Calculated properties

compound	symmetry	case	functional	remark	result
orthorhombic dimolybdenum carbide (Mo2C)	Pbcn	one B atom captured by the C monovacancy, B adjacent to 6 Mo	r2SCAN	not checked against measurements	vacancy trapping energy of interstitial boron neglecting zero-point energy (positive when trapping is favorable) 1.75 eV; vacancy trapping energy of interstitial boron with zero-point correction (positive when trapping is favorable) 1.74 eV
ScAl	Pm-3m	B trapped at a vacancy of Sc, B next to 4 Al and 3 Sc	PBEsol on rescaled r2SCAN geometries	not checked against measurements; a site further from the vacancy may bind it more	vacancy trapping energy of interstitial boron neglecting zero-point energy (positive when trapping is favorable) -0.22 eV; energy released when the vacancy captures an interstitial B atom (positive if exothermic, with r²SCAN zero-point correction) -0.17 eV
tetragonal dititanium nitride (Ti2N)	P4_2/mnm	one B atom captured by the Ti monovacancy, B adjacent to 1 N	r2SCAN	not checked against measurements	vacancy trapping energy of interstitial boron neglecting zero-point energy (positive when trapping is favorable) 0.21 eV; vacancy trapping energy of interstitial boron with zero-point correction (positive when trapping is favorable) 0.23 eV
tetragonal Ta4N5	I4/m	one B atom captured by the Ta monovacancy, B adjacent to 3 N	r2SCAN+rVV10 on rescaled r2SCAN geometries	not checked against measurements	vacancy trapping energy of interstitial boron neglecting zero-point energy (positive when trapping is favorable) 2.14 eV; energy released when the vacancy captures an interstitial B atom (positive if exothermic, with r²SCAN zero-point correction) 2.15 eV